Within r²SCAN, Ho2Mo3Si4 (P21/c) is found to have a partial DOS of Ho 5d states at EF per eV and Ho atom of 0.20, a partial DOS of Mo 4d states at EF per eV and Mo atom of 0.67 and a partial DOS of Si 3p states at EF per eV and Si atom of 0.071.
Within r²SCAN, MgNi2-type ZrFe2 is found to have a DOS at the Fermi level of 0.61 per eV per atom.
Within r²SCAN, Ba2Mg5Zn5 (Pmmm) is found to have a G of 21.7 GPa, a Young's modulus E of 54.6 GPa, a negative ratio of transverse to axial strain of 0.26, a crystal density of 4.16 g/cc, a B of 37.6 GPa and a universal anisotropy of 0.41.
Within r²SCAN, NiRhPd2 (P4/mmm) is found to have a magnetic moment per atom of 0.71 μB per atom.
Ag5MnBr12 (C2/m) was studied in r²SCAN+rVV10, where its net magnetization equals 0.001 T and its spin polarization P at the Fermi energy equals 71 %.
Within r²SCAN+rVV10, SrCaPdZn (R3m) is found to have an interband part of Im ε(ω) at a photon energy of 3 eV of 3.1 and an interband part of Im ε(ω) at a photon energy of 5 eV of 2.5.
SrAlGe (P63/mmc) was studied in r²SCAN, where its nearest-neighbour Al–Ge distance equals 2.51 angstrom, its nearest-neighbour Sr–Al distance equals 3.29 angstrom and its nearest-neighbour Sr–Ge distance equals 3.31 angstrom.
Within r²SCAN+U, MoSi2O6 (C2/c) is found to have an electron effective mass me* at 5° from c of 5.5 m₀, an electron effective mass along [010] of 9.8 m₀ and an electron eff. mass (5° off the (100) normal) of 45 m₀.
NbIr6Zn5 (Cmmm) was studied in r²SCAN, where its average atomic basin volume of niobium from Bader analysis equals 11.0 Å^3, its average atomic basin volume of iridium from Bader analysis equals 18.0 Å^3 and its average atomic basin volume of zinc from Bader analysis equals 9.7 Å^3.
LiCoPaO4 (Imma) was studied in r²SCAN+U, where its volume per atom equals 13.0 Å3/atom.
Within r²SCAN, HfZr5N5 (C2/m) is found to have an incompressibility of 233 GPa.
MgInTiS4 (Imma) was studied in r²SCAN, where its electron effective mass equals 0.92 m₀.
Within r²SCAN+rVV10, C9H8ClNO3 (P-1) is found to have a nearest-neighbour H–O distance of 1.02 angstrom, a nearest-neighbour C–H distance of 1.08 angstrom, a nearest-neighbour C–O distance of 1.23 angstrom, a nearest-neighbour C–N distance of 1.28 angstrom, a closest C–C contact distance of 1.38 angstrom and a nearest-neighbour O–N distance of 1.38 angstrom.
Within r²SCAN, Na3Tl3FeO8 (C2/m) is found to have a 2p-projected electron count per O site in the occupied bands of 5.0 and a mean energy of the filled oxygen 2p states measured from the valence band edge of -2.51 eV.
Cd2ZnSnF8 (Cmmm) was studied in HSE, where its computed minimum vertical gap between the valence and conduction bands equals 4.07 eV, its computed fundamental gap including spin–orbit effects equals 3.83 eV and its computed Eg^dir (with SOC) equals 4.06 eV.
ScMg2In3 (P-1) was studied in r²SCAN, where its Vzz at the Sc nucleus equals -0.94 ×10²¹ V/m², its EFG asymmetry (Sc) equals 0.88, its abs(CQ) for Sc equals 4.98 MHz and its Sc NQR frequency ν_NQR (highest line) equals 0.978 MHz.
C28H30O2S2 (P-1) was studied in r²SCAN+rVV10, where its computed band-gap energy equals 0.73 eV.
Within r²SCAN, Sr4Cu3Ga (Pmm2) is found to have a ħω_p of 3.45 eV, an rms band velocity at the Fermi level of 4.20 ×10⁵ m/s, a product of resistivity and mean free path of 19.3 ×10⁻¹⁶ Ω m², a ħω_p,min of 1.96 eV, a maximum Drude plasma frequency of 4.24 eV and a product of resistivity and electron mean free path along the most favourable axis of 13.3 ×10⁻¹⁶ Ω m².
Within r²SCAN, Cu6TiNbS8 (P-4m2) is found to have an elastic stiffness C11 of 70.9 GPa, an elastic stiffness C12 of 36.3 GPa, an elastic stiffness C13 of 15.8 GPa, an elastic stiffness C33 of 93.3 GPa, an elastic stiffness C44 of 18.4 GPa and an elastic stiffness C66 of 38.0 GPa.
ScIr5P (P4/mmm) was studied in r²SCAN, where its resistivity–mean free path product along the worst axis equals 10.1 ×10⁻¹⁶ Ω m².
Within r²SCAN+U+rVV10, Rb3KMn2Cl8 (P-3m1) is found to have a nearest-neighbour Mn–Cl distance of 2.30 angstrom, a nearest-neighbour K–Cl distance of 2.91 angstrom and a nearest-neighbour Rb–Cl distance of 3.09 angstrom.
Within HSE, CsHoIn2Br6 (R3) (remark: 4f levels left out) is found to have a computed minimum vertical gap between the valence and conduction bands of 4.08 eV.
PdTeICl (P-1) was studied in r²SCAN+rVV10, where its average net Bader charge per Pd atom equals -0.04 e, its average net Bader charge per Te atom equals 0.68 e, its average net Bader charge per I atom equals -0.14 e and its average net Bader charge per Cl atom equals -0.51 e.
Ag2FeCrO4 (P-3m1) was studied in r²SCAN+U, where its heat of formation equals -1.41 eV atom⁻¹.